Simulation summary

Q: What does AM05 give for rhombohedral Al2InLuO6 in R3?
A: The energy of mixing from InAlO3 and LuAlO3 in the R3c structure is 10.98 meV/atom.

Task: estimate the DFT-PBE result for monoclinic SnGe2SiO8 in Pm (remark: doubtful: the cell and its end members may not have kept one structure).
Answer: energy of mixing from Ge3SiO8 and Sn3SiO8 in the P2/m structure 28.02 meV/atom

Q: What does DFT-r2SCAN give for the cubic Mn (110) surface in Fm-3m (d_slab = 13.5 Å) (remark: doubtful)?
A: The surface energy is 3.30 J/m².

Q: What does DFT-PBEsol give for the rutile IrO2 (001) surface (d_slab = 4.7 Å)?
A: The mean distance to the nearest neighbour is 1.901 Å, the distance between the film's outermost nuclei is 3.090 Å and the shortest distance between two atoms is 1.875 Å.